First-principles data

* fluorinated (111)-oriented bixbyite Y2O3 surface with 3.1 μ-F per nm², surface Y atom (bonded to 3 O and 3 F; 1.3 Å below the surface's top heavy atom): r2SCAN+rVV10 bond length Y-O 2.19 Å, bond length Y-F 2.33 Å